DFT results

C7H9NO2Se (P1), -1.2% uniaxial strain along [001] by HSE06+D3 => calculated smallest direct gap 5.221 eV, strain energy 0.214 meV/atom, uniaxial stress σ (positive in tension) -0.627 GPa
Ti2NbVO8 (P2/m), +1% biaxial strain in the (001) plane by DFT-PBEsol => total magnetic moment per atom 0.16 Bohr magnetons per atom
orthorhombic Pd₄Ag₂Au₃ (No. 71) by DFT-r2SCAN => ρ_calc 13.97 g cm⁻³, mean nearest-neighbour distance 2.823 Å, lattice parameter along the a axis 4.003 Å, b 8.525 Å, unit-cell parameter c 8.587 Å, average of the 12 shortest interatomic distances from the Au site 2.846 Å
orthorhombic BaLuAuS₂Te (No. 63) by WC (remark: doubtful: it includes the strain energy of another functional's geometry) => E_f -1.46 eV per atom
rhombohedral Ga₃Al₅PAs₇ (No. 160), pressure: 4.5 GPa by DFT-HSE06 => calculated smallest direct gap 2.372 eV
tetragonal CdPb₃S₂SeTe (No. 107) by DFT-r2SCAN => ρ_calc 7.282 g cm⁻³, mean nearest-neighbour distance 2.812 Å, lattice parameter along the a axis 6.074 Å, unit-cell parameter c 24.84 Å, avg. 1NN shell distance (Cd site) 2.629 Å
tetragonal Nb₂Co₂GaBi (No. 122) by MACE-MPA-0 (machine-learned potential) => G_H 72.37 GPa, VRH-averaged elastic modulus E 190.6 GPa, elastic tensor component C11 272.0 GPa, elastic tensor component C12 120.0 GPa, elastic tensor component C13 122.0 GPa, elastic tensor component C33 288.7 GPa
Ni3N (P6322), -3% uniaxial strain along [11-20] by DFT-PBEsol => V/N 9.4 Å^3/atom
cubic TaCo₂ (No. 227), biaxial ε_∥ = -1.5%, (001) plane by DFT-HSE06 => calculated E_g 0.00 eV
orthorhombic Ti₂Pd₂GaSb (No. 40) by DFT-HSE06 => E_f -0.73 eV per atom
monoclinic K₄Ag₃AuZr₂S₈ (No. 5), under uniaxial strain of +1.6% in the [001] direction by PBE0-1/3 => calculated E_g 3.87 eV
monoclinic Au₇In₂Ga₂ (No. 12), biaxial ε_∥ = -0.5%, (001) plane by DFT-PBEsol => lattice parameter along the a axis 11.97 Å, b 8.818 Å, unit-cell parameter c 4.255 Å, ρ_calc 13.64 g cm⁻³, mean nearest-neighbour distance 2.624 Å, smallest first-neighbour distance of gallium 2.558 Å
Br (Cmce), at 2 GPa by HSE06+D3 (remark: doubtful) => effective mass of electrons 1.21 m₀
rhombohedral ordered Sc₀.₅Ga₀.₅N (No. 166) by evGW0@r2SCAN => calculated E_g 2.74 eV
Fe3GeO4 (I-42m) by DFT-r2SCAN (remark: not the ground state) => V/N 12.8 Å^3/atom
YScN2 (C2) by DFT-r2SCAN => lattice parameter along the a axis 5.779 Å, b 10.00 Å, unit-cell parameter c 5.775 Å, ρ_calc 5.131 g cm⁻³, mean nearest-neighbour distance 2.294 Å, lattice parameter β (conventional cell) 109.6 degrees